DFT results

r²SCAN on HSE06 geometries run on zinc-blende GaP, gallium vacancy defect, charge 0, spin 3/2, about Td symmetry, nucleus: Ga with 4 P at 2.36 Å, 7.16 Å from the atom with the most spin, mean of 4 alike (remark: the isotropic part lacks core polarization; in a test radical the isotropic part was over 25% off the all-electron value) finished: A_iso(⁶⁹Ga) = -1.09 MHz, axial hyperfine coupling constant b of ⁶⁹Ga (with A∥ = a + 2b) = 0.03 MHz
PBEsol on HSE06 geometries run on wurtzite GaN (P63mc), boron replacing gallium complexed with a nitrogen interstitial, charge 0, spin 1/2, about Cs symmetry, nucleus: Ga with 4 N at 1.92 to 1.94 Å, 2.97 Å from the atom with the most spin (remark: the isotropic part lacks core polarization) finished: A_iso(⁶⁹Ga) = -36.3 MHz, axial hyperfine coupling constant b of ⁶⁹Ga (with A∥ = a + 2b) = -0.98 MHz
DD-PBE0 on HSE06 geometries run on InGaZnO4 (indium gallium zinc oxide) (P2/m), tungsten replacing indium complexed with a gallium vacancy defect, Ga and Zn ordered in rows, charge +1, spin 1/2, on the In site with 6 O at a mean 2.19 Å, about C1 symmetry, nucleus: Ga with 5 O at 1.81 to 2.15 Å, 2.15 Å from the atom with the most spin (remark: not fully relaxed; the isotropic part lacks core polarization) finished: A_iso(⁶⁹Ga) = -46.6 MHz, axial hyperfine coupling constant b of ⁶⁹Ga (with A∥ = a + 2b) = -0.80 MHz
r²SCAN on HSE06 geometries run on β-Ga2O3, cobalt replacing gallium, charge +1, spin 1/2, on the Ga site with 6 O at a mean 2.00 Å, about Cs symmetry, nucleus: Ga with 4 O at 1.82 to 1.90 Å, 3.3 Å from the atom with the most spin (remark: the isotropic part lacks core polarization; in a test radical the isotropic part was over 25% off the all-electron value) finished: A_iso(⁶⁹Ga) = 7.70 MHz, axial hyperfine coupling constant b of ⁶⁹Ga (with A∥ = a + 2b) = 1.90 MHz
PBEsol on HSE06 geometries run on wurtzite ZnO, gallium replacing zinc complexed with a zinc vacancy defect, charge 0, spin 1/2, about C1 symmetry, nucleus: Ga with 4 O at 1.80 to 1.90 Å, part of the defect, 4.77 Å from the atom with the most spin (remark: the isotropic part lacks core polarization) finished: A_iso(⁶⁹Ga) = -1.71 MHz, axial hyperfine coupling constant b of ⁶⁹Ga (with A∥ = a + 2b) = 0.05 MHz
PBEsol on HSE06 geometries run on zinc-blende GaAs (F-43m), arsenic–gallium divacancy, charge -1, spin 1/2, about Cs symmetry, nucleus: Ga with 4 As at 2.45 to 2.47 Å, 4.07 Å from the atom with the most spin (remark: this charge is never the stable one; the isotropic part lacks core polarization) finished: A_iso(⁶⁹Ga) = 73.4 MHz, axial hyperfine coupling constant b of ⁶⁹Ga (with A∥ = a + 2b) = 4.48 MHz